DFT results

[DFT (r2SCAN)] Au₃Sb₂ in No. 72: unscreened Drude plasma frequency ħω_p = 5.89 eV, lowest principal unscreened plasma frequency = 4.79 eV, lowest bulk plasmon energy = 10.33 eV, negative of the ratio of the real to the imaginary part of the permittivity at 633 nm = 0.56, solar absorptivity of the opaque material = 28 %, light transmittance τ_v of a 10 nm layer = 20 %
[DFT (r2SCAN)] Y3RuRh2 in P4/mmm: unscreened Drude plasma frequency ħω_p = 5.02 eV, lowest principal unscreened plasma frequency = 4.94 eV, lowest bulk plasmon energy = 11.40 eV, negative of the ratio of the real to the imaginary part of the permittivity at 633 nm = 0.30, solar absorptivity of the opaque material = 41 %, light transmittance τ_v of a 10 nm layer = 40 %
[DFT (r2SCAN)] Bi₂Pd₉La in No. 123: unscreened Drude plasma frequency ħω_p = 3.04 eV, lowest principal unscreened plasma frequency = 2.39 eV, lowest bulk plasmon energy = 19.83 eV, negative of the ratio of the real to the imaginary part of the permittivity at 633 nm = 0.03, solar absorptivity of the opaque material = 42 %, light transmittance τ_v of a 10 nm layer = 19 %
[DFT (r2SCAN)] AuAgLa₂Si₂ in No. 187: unscreened Drude plasma frequency ħω_p = 1.92 eV, lowest principal unscreened plasma frequency = 0.92 eV, lowest bulk plasmon energy = 13.10 eV, solar absorptivity of the opaque material = 51 %, light transmittance τ_v of a 10 nm layer = 36 %, hyperbolic spectral bandwidth Δ(ħω) = 0.00 eV
[r2SCAN+rVV10] GaY₄Te₂S in No. 10: unscreened Drude plasma frequency ħω_p = 3.22 eV, lowest principal unscreened plasma frequency = 2.65 eV, lowest bulk plasmon energy = 15.99 eV, solar absorptivity of the opaque material = 60 %, light transmittance τ_v of a 10 nm layer = 50 %, hyperbolic spectral bandwidth Δ(ħω) = 0.00 eV
[DFT (r2SCAN)] Ca3Pd12Bi in P4/mmm: unscreened Drude plasma frequency ħω_p = 3.19 eV, lowest principal unscreened plasma frequency = 2.93 eV, lowest bulk plasmon energy = 8.70 eV, negative of the ratio of the real to the imaginary part of the permittivity at 633 nm = 0.08, solar absorptivity of the opaque material = 43 %, light transmittance τ_v of a 10 nm layer = 24 %
[DFT (r2SCAN)] FeDySi in No. 129: unscreened Drude plasma frequency ħω_p = 2.10 eV, lowest bulk plasmon energy = 16.20 eV, solar absorptivity of the opaque material = 48 %, light transmittance τ_v of a 10 nm layer = 35 %, mean imaginary part of the interband dielectric function from 800 to 2500 nm = 31
[DFT (r2SCAN)] Sn₂InAg₃ in No. 63: unscreened Drude plasma frequency ħω_p = 6.09 eV, lowest principal unscreened plasma frequency = 5.90 eV, lowest bulk plasmon energy = 10.92 eV, negative of the ratio of the real to the imaginary part of the permittivity at 633 nm = 1.1, solar absorptivity of the opaque material = 22 %, light transmittance τ_v of a 10 nm layer = 20 %
[DFT (r2SCAN)] SnZrRh₂ in No. 59: unscreened Drude plasma frequency ħω_p = 3.76 eV, lowest principal unscreened plasma frequency = 1.90 eV, lowest bulk plasmon energy = 14.46 eV, solar absorptivity of the opaque material = 49 %, light transmittance τ_v of a 10 nm layer = 20 %, hyperbolic spectral bandwidth Δ(ħω) = 0.00 eV
[DFT (r2SCAN)] Pt₅Ge₂ in No. 15: unscreened Drude plasma frequency ħω_p = 3.43 eV, lowest principal unscreened plasma frequency = 3.12 eV, lowest bulk plasmon energy = 22.11 eV, negative of the ratio of the real to the imaginary part of the permittivity at 633 nm = 0.14, solar absorptivity of the opaque material = 38 %, light transmittance τ_v of a 10 nm layer = 22 %
[DFT (r2SCAN)] TmZn12 in I4/mmm: unscreened Drude plasma frequency ħω_p = 5.96 eV, lowest principal unscreened plasma frequency = 5.20 eV, lowest bulk plasmon energy = 12.40 eV, solar absorptivity of the opaque material = 31 %, light transmittance τ_v of a 10 nm layer = 10 %, hyperbolic spectral bandwidth Δ(ħω) = 0.00 eV
[DFT (r2SCAN)] AlAu₄Li₃ in No. 139: unscreened Drude plasma frequency ħω_p = 7.87 eV, negative of the ratio of the real to the imaginary part of the permittivity at 633 nm = 1.3, solar absorptivity of the opaque material = 19 %, light transmittance τ_v of a 10 nm layer = 23 %, hyperbolic spectral bandwidth Δ(ħω) = 0.00 eV, mean imaginary part of the interband dielectric function from 800 to 2500 nm = 29